We ran DFT-r2SCAN on monoclinic Na<sub>3</sub>TmY<sub>2</sub>S<sub>6</sub> (C2/m) and found that its electron density of states mass is 1.4 m_e, its effective density of conduction states at 300 K is 4.3e+19 per cm³, its distance to the next conduction band is 0.41 eV, its hole mass is 1.0 m_e, its hole density of states mass is 2.0 m_e and its effective density of valence states at 300 K is 7.2e+19 per cm³. We ran DFT-r2SCAN on hexagonal CaPdO<sub>3</sub> (P6<sub>3</sub>22) and found that its electron density of states mass is 13 m_e, its effective density of conduction states at 300 K is 1.2e+21 per cm³, its distance to the next conduction band is 0.00 eV, its hole mass is 4.2 m_e, its hole density of states mass is 11 m_e and its effective density of valence states at 300 K is 9.6e+20 per cm³. We ran DFT-r2SCAN on monoclinic Sr<sub>2</sub>Bi<sub>2</sub>O<sub>2</sub>S<sub>3</sub> (C2/m) and found that its electron density of states mass is 0.80 m_e, its effective density of conduction states at 300 K is 1.8e+19 per cm³, its distance to the next conduction band is 0.79 eV, its hole mass is 0.57 m_e, its hole density of states mass is 0.71 m_e and its effective density of valence states at 300 K is 1.5e+19 per cm³. When triclinic KNa<sub>2</sub>CuF<sub>8</sub> (P-1) is calculated with DFT-r2SCAN, the electron density of states mass is 13 m_e, the effective density of conduction states at 300 K is 1.2e+21 per cm³, the distance to the next conduction band of its spin is 0.52 eV, the hole mass is 18 m_e, the hole density of states mass is 15 m_e and the effective density of valence states at 300 K is 1.5e+21 per cm³.